sapphire (Al2O3), C–vacancy defect pair (C_Al–Vac_Al), charge 0, spin 1, about C1 symmetry, nucleus: Al with 6 O at 1.84 to 1.98 Å, 1.87 Å from the atom with the most spin
functional: DD-PBE0 on HSE06 geometries
remark: the ground state is unsure; the isotropic part lacks core polarization
isotropic ²⁷Al hyperfine coupling a: -13.4 MHz
axial ²⁷Al hyperfine coupling b (A∥ = a + 2b): 0.60 MHz

2H-AlN, Al self-interstitial, charge 0, spin 1/2, about Cs symmetry, nucleus: Al with 4 N at 1.89 to 2.12 Å and 1 Al at 2.48 Å, 3.0 Å from the atom with the most spin, mean of 2 alike
functional: r2SCAN on HSE06 geometries
remark: the isotropic part lacks core polarization
isotropic ²⁷Al hyperfine coupling a: 37.1 MHz
axial ²⁷Al hyperfine coupling b (A∥ = a + 2b): 8.81 MHz

Si2N2O (Cmc21), Al on Si's site next to a vacancy of N, charge -1, spin 1/2, about C1 symmetry, nucleus: Al with 1 O at 1.73 Å and 2 N at 1.85 to 1.86 Å, part of the defect, 2.69 Å from the atom with the most spin
functional: DFT-HSE06
remark: the isotropic part lacks core polarization
isotropic ²⁷Al hyperfine coupling a: -39.6 MHz
axial ²⁷Al hyperfine coupling b (A∥ = a + 2b): 5.28 MHz

monoclinic HfO2, Al–N defect pair (Al_Hf–N_O), charge +1, spin 1/2, on the O site with 3 Hf at a mean 2.08 Å, about C1 symmetry, nucleus: Al with 4 O at 1.86 to 1.89 Å and 1 N at 1.88 Å, part of the defect, 1.88 Å from the atom with the most spin
functional: PBEsol on HSE06 geometries
remark: this charge is never the stable one; the isotropic part lacks core polarization
isotropic ²⁷Al hyperfine coupling a: -25.4 MHz
axial ²⁷Al hyperfine coupling b (A∥ = a + 2b): 1.26 MHz